ZrCo2Ni4 in I4/mmm, (101) slab, 11.0 Å film by HISS => net magnetization 0.88 μB/atom
RbErO2 in R-3m, (11-20) slab, 3.4 Å film by MS1 => net magnetization 0.75 μB/atom
Ir2CoZn, (110) surface slab, about 8 Å thick by mBEEF => net magnetization 0.49 μB/atom
Ca6CoNiMn2O12 in R32 by r2SCAN0 (remark: not the ground state) => net magnetization 0.50 μB/atom